DFT results

1. Sc2Ti5O13 (P-1, triclinic): DFT (r2SCAN) theoretical density 4.10 g/cc, formation energy ΔEcp relative to the most competing phases 25 meV/atom, cohesive energy 6.86 eV per atom
2. WMoTe2S2 (Pmc21, orthorhombic): r2SCAN+rVV10 theoretical density 7.75 g/cc, formation energy ΔEcp relative to the most competing phases 97 meV/atom
3. Ga4OSe4 (P2/m, monoclinic): DFT (r2SCAN) theoretical density 4.48 g/cc, formation energy ΔEcp relative to the most competing phases 54 meV/atom, cohesive energy 3.60 eV per atom
4. MgV2N3 (R-3m, rhombohedral): DFT (r2SCAN) theoretical density 5.27 g/cc, formation energy ΔEcp relative to the most competing phases 60 meV/atom, cohesive energy 5.43 eV per atom, density of states at the Fermi energy 0.27 per eV per atom
5. Cr4Ti5GeO18 (P-1, triclinic): r2SCAN+U theoretical density 4.71 g/cc, formation energy ΔEcp relative to the most competing phases 20 meV/atom
6. double perovskite Cs2InSbCl6: rev-vdW-DF2 theoretical density 3.44 g/cc
7. GeSi2N4 (R-3, rhombohedral): DFT (r2SCAN) theoretical density 3.98 g/cc, formation energy ΔEcp relative to the most competing phases -5 meV/atom, cohesive energy 5.52 eV per atom
8. Sc4In2O9 (P-3c1, trigonal): DFT (r2SCAN) theoretical density 5.08 g/cc, formation energy ΔEcp relative to the most competing phases 45 meV/atom, cohesive energy 6.24 eV per atom
9. MgBeSi2N4 (Pmn21, orthorhombic): DFT (r2SCAN) theoretical density 3.22 g/cc, formation energy ΔEcp relative to the most competing phases 64 meV/atom, cohesive energy 5.57 eV per atom
10. LiSbSe2 (Fd-3m, cubic): DFT (r2SCAN) theoretical density 5.12 g/cc, formation energy ΔEcp relative to the most competing phases 19 meV/atom, cohesive energy 2.99 eV per atom
11. In2Ga2SnTe4 (C2, monoclinic): r2SCAN+rVV10 theoretical density 5.55 g/cc, formation energy ΔEcp relative to the most competing phases 38 meV/atom, cohesive energy 3.10 eV per atom
12. Zn2SnGeP4 (I-4): DFT (r2SCAN) theoretical density 4.36 g/cc, formation energy ΔEcp relative to the most competing phases 7 meV/atom, cohesive energy 3.23 eV per atom